Calculated properties

Fe4Hf3Si6 [I4/mmm] by DFT (PBE) -> lattice parameter along the a axis 3.779 angstrom, c 26.38 angstrom
rock-salt GeSe [Fm-3m] by MACE-MPA-0 (machine-learned potential) -> longitudinal wave velocity of the polycrystalline aggregate 4.384 km/s, v_t (polycrystal) 2.448 km/s, elastic-constant Debye temperature T_D 286.6 K